Simulation summary

Crystal & Space group & Theory & Result \\
\hline
Cs$_{2}$GaS$_{4}$Ti & Fddd, orthorhombic & r2SCAN+rVV10 & hole effective mass along [100] 9.6 m₀ \\
Ag$_{3}$O$_{12}$V$_{4}$ & P1, triclinic & r²SCAN & average Ag Bader charge 0.92 e; average V Bader charge 2.29 e; average O Bader charge -0.99 e \\
La2Al3Ge & P-6m2 & r²SCAN & electric field gradient V$_{zz}$ at La 3.24 ×10²¹ V/m²; η of the EFG at La 0.00; unsigned quadrupole coupling constant (QCC) of La 16.1 MHz; La NQR frequency ν$_{NQR}$ (highest line) 3.46 MHz; electric field gradient V$_{zz}$ at Ge -3.95 ×10²¹ V/m²; η of the EFG at Ge 0.00 \\
NdCdGa & P-62m & r²SCAN & volume-normalized absorption cross section of a small nanosphere in water (400–700 nm) 12 μm²/μm³; volume-normalized absorption cross section of a small nanosphere in water (700–1350 nm) 3.9 μm²/μm³ \\